Calculations on O12 V5 (space group C2, monoclinic) with r2SCAN+U yield a bulk elastic modulus of 46 GPa.
Calculations on Co4 Fe1 Ni5 (space group Cmmm, orthorhombic) with r²SCAN yield a computed E_gap of 0.00 eV.
With r²SCAN, we obtain for Al3 O6 Sc1 (space group Pna2₁, orthorhombic) an average volume per atom of 9.8 Å^3/atom.
Calculations on Ni10Al7Bi (space group I4/mmm) with r²SCAN yield a volumetric mass density of 7.03 g cm⁻³, a cohesive energy (E_coh) of 4.62 eV/atom and an electronic density of states at the Fermi level N(EF) of 0.443 per eV per atom.